Q: What does r2SCAN give for Co4Pd3 in C2/m, #12 (ferromagnetic)?
A: The electronic DOS in a window of about ±0.2 eV centered on the Fermi energy is 0.781 states/eV per atom, the spin polarization near EF is -67.70 % and the maximum site-projected spin moment is 2.012 μB.

Q: What does PBEsol+SOC give for Fe7Ni2 in P-3m1, #164 (biaxially strained by +3.6% in the (0001) plane)?
A: The electronic DOS in a window of about ±0.2 eV centered on the Fermi energy is 1.098 states/eV per atom, the maximum site-projected spin moment is 2.663 μB and the magnitude of the largest atomic orbital magnetic moment is 0.064 μB.

Task: estimate the SG4 result for Ir7Sn in Fm-3m, #225 (remark: doubtful).
Answer: electronic DOS in a window of about ±0.2 eV centered on the Fermi energy 0.722 states/eV per atom

Q: What does LDA give for PtPd3Ge4 in Pm, #6?
A: The electronic DOS in a window of about ±0.2 eV centered on the Fermi energy is 0.271 states/eV per atom.

Task: estimate the r2SCAN result for Co3Ni3Ru2 in Pmmm.
Answer: electronic DOS in a window of about ±0.2 eV centered on the Fermi energy 0.811 states/eV per atom, spin polarization near EF -25.79 % and maximum site-projected spin moment 1.928 μB

Q: What does PBEsol give for Ba2IrNiZn6 in R-3m, #166 (-2% uniaxial strain parallel to [1-100])?
A: The electronic DOS in a window of about ±0.2 eV centered on the Fermi energy is 0.443 states/eV per atom, the elastic strain energy is 1.091 meV per atom and the uniaxial stress (tension positive) is -0.824 GPa.

Task: estimate the r2SCAN result for Pd2Cu2Sn in C2/m, #12.
Answer: electronic DOS in a window of about ±0.2 eV centered on the Fermi energy 0.370 states/eV per atom

Q: What does HSE06 give for Nb8Au in I4/mmm (-2% biaxial strain in the (001) plane)?
A: The electronic DOS in a window of about ±0.2 eV centered on the Fermi energy is 0.707 states/eV per atom, the elastic strain energy is 12.44 meV per atom and the average in-plane stress (tensile positive) is -5.667 GPa.

Q: What does HSE06 give for UAg2 in Cmcm?
A: The electronic DOS in a window of about ±0.2 eV centered on the Fermi energy is 0.586 states/eV per atom, the spin polarization near EF is 18.35 % and the maximum site-projected spin moment is 2.923 μB.

Task: estimate the PBEsol+SOC result for an isolated sheet of ZrSn3Se8.
Answer: electronic DOS in a window of about ±0.2 eV centered on the Fermi energy 0.122 states/eV per atom

Q: What does LDA give for KHfTe2 in R3m, #160?
A: The electronic DOS in a window of about ±0.2 eV centered on the Fermi energy is 0.461 states/eV per atom and the average vF is 4.843 10⁵ m/s.

Task: estimate the LDA result for TiCu2Al in P4/mmm, #123.
Answer: electronic DOS in a window of about ±0.2 eV centered on the Fermi energy 0.827 states/eV per atom, average vF 3.833 10⁵ m/s and maximum site-projected spin moment 0.000 μB

Task: estimate the PBEsol result for FeMo in Pm-3m, #221.
Answer: electronic DOS in a window of about ±0.2 eV centered on the Fermi energy 1.040 states/eV per atom, average vF 3.800 10⁵ m/s, spin polarization near EF 45.90 % and maximum site-projected spin moment 1.786 μB

Q: What does optB88-vdW give for SrMg2InGe in I4mm, #107 (1.5 GPa)?
A: The electronic DOS in a window of about ±0.2 eV centered on the Fermi energy is 0.262 states/eV per atom.

Task: estimate the PBEsol result for V7Mo in P4/mmm.
Answer: electronic DOS in a window of about ±0.2 eV centered on the Fermi energy 1.583 states/eV per atom

Q: What does LDA give for NbMoS4 in R3m, #160 (shear strain of +1.5% between the [11-20] and [1-100] directions)?
A: The electronic DOS in a window of about ±0.2 eV centered on the Fermi energy is 0.449 states/eV per atom.

Q: What does OFR2 give for Pd7Tl in Fm-3m (on the lattice of Pd7Al)?
A: The electronic DOS in a window of about ±0.2 eV centered on the Fermi energy is 1.293 states/eV per atom.

Q: What does PBEsol give for Nb5Mn in P4/mmm, #123 (+2% [100] uniaxial strain, lateral dimensions fixed)?
A: The electronic DOS in a window of about ±0.2 eV centered on the Fermi energy is 0.971 states/eV per atom, the elastic strain energy is 5.347 meV per atom and the uniaxial stress (tension positive) is 5.606 GPa.

Task: estimate the r2SCAN result for TbCuC2 in Amm2, #38.
Answer: electronic DOS in a window of about ±0.2 eV centered on the Fermi energy 1.084 states/eV per atom, average vF 1.239 10⁵ m/s, spin polarization near EF -81.52 % and maximum site-projected spin moment 5.971 μB

Task: estimate the MGGAC result for YRu3AlBi in P-6m2.
Answer: electronic DOS in a window of about ±0.2 eV centered on the Fermi energy 0.821 states/eV per atom, spin polarization near EF -34.43 % and maximum site-projected spin moment 0.623 μB

Q: What does LDA give for WIr2 in C2/m?
A: The electronic DOS in a window of about ±0.2 eV centered on the Fermi energy is 0.798 states/eV per atom.

Task: estimate the revTPSS result for Ta6Mo in I4/mmm, #139 (6 GPa).
Answer: electronic DOS in a window of about ±0.2 eV centered on the Fermi energy 1.149 states/eV per atom

Q: What does PBEsol give for Sc2TlSe in R3m, #160?
A: The electronic DOS in a window of about ±0.2 eV centered on the Fermi energy is 0.643 states/eV per atom and the average vF is 3.494 10⁵ m/s.

Q: What does r2SCAN+rVV10 give for Ni3AuC in Pm-3m, #221 (constrained to the Ni3AuO lattice)?
A: The electronic DOS in a window of about ±0.2 eV centered on the Fermi energy is 0.645 states/eV per atom, the spin polarization near EF is 14.71 % and the maximum site-projected spin moment is 0.300 μB.

Task: estimate the r2SCAN result for Fe3Co3Ni in I4mm, #107 (biaxially strained by -2.4% in the (110) plane).
Answer: electronic DOS in a window of about ±0.2 eV centered on the Fermi energy 0.741 states/eV per atom, spin polarization near EF -65.43 %, maximum site-projected spin moment 2.914 μB, elastic strain energy 4.559 meV per atom and average in-plane stress (tensile positive) -2.819 GPa

Q: What does SCAN give for PdCu4In in F-43m, #216?
A: The electronic DOS in a window of about ±0.2 eV centered on the Fermi energy is 0.310 states/eV per atom.

Task: estimate the PBEsol+SOC result for Co4RhAl5 in P4/mmm (remark: doubtful).
Answer: electronic DOS in a window of about ±0.2 eV centered on the Fermi energy 0.459 states/eV per atom

Q: What does HSEsol+SOC give for Ti3Se2Te4 in P-3m1, #164?
A: The electronic DOS in a window of about ±0.2 eV centered on the Fermi energy is 0.320 states/eV per atom.

Q: What does AM05 give for La4Ru4AlGa in C2, #5?
A: The electronic DOS in a window of about ±0.2 eV centered on the Fermi energy is 0.516 states/eV per atom.

Q: What does WC give for HfZr4Hg in P4/mmm, #123?
A: The electronic DOS in a window of about ±0.2 eV centered on the Fermi energy is 1.071 states/eV per atom.

Task: estimate the HSE06 result for HfTiNbGe in P4mm, #99.
Answer: electronic DOS in a window of about ±0.2 eV centered on the Fermi energy 0.560 states/eV per atom, average vF 4.059 10⁵ m/s, VRH shear modulus G 49.65 GPa, isotropic Young's modulus in the Voigt–Reuss–Hill (VRH) scheme 133.2 GPa, elastic stiffness constant C11 181.7 GPa and elastic stiffness constant C12 142.1 GPa

Task: estimate the HSE06 result for Ca2Pd6Ga in C2/m (+2% uniaxial strain along [100]).
Answer: electronic DOS in a window of about ±0.2 eV centered on the Fermi energy 0.243 states/eV per atom, elastic strain energy 1.778 meV per atom and uniaxial stress (tension positive) 1.577 GPa